Computed values

- wurtzite ZnO in P63mc, Ag on Zn's site next to Na on Zn's site, charge -1, spin 1/2, about Cs symmetry: r2SCAN on HSE06 geometries (remark: sensitive to the k-mesh) spin population summed over all Ag atoms 0.37 electrons, spin population summed over all Na atoms 0.00 electrons, spin population summed over all O atoms 0.59 electrons, spin population summed over all Zn atoms 0.04 electrons
- wurtzite GaN, silver-for-gallium substitution (Ag_Ga), +1 charge state, S = 3/2, near-C3v symmetry: r2SCAN on HSE06 geometries spin population summed over all Ag atoms 0.55 electrons, spin population summed over all Ga atoms -0.02 electrons, spin population summed over all N atoms 2.47 electrons